First-principles data

Compound  Space group  Functional  Hill shear modulus [GPa]  Modulus of elasticity (Hill average) [GPa]  Stiffness matrix element C11 [GPa]  Stiffness matrix element C12 [GPa]  Stiffness matrix element C13 [GPa]  Stiffness matrix element C33 [GPa]
YbAsO4  I41/amd  HSE06 hybrid DFT  69.91  182.9  276.0  53.07  110.7  364.4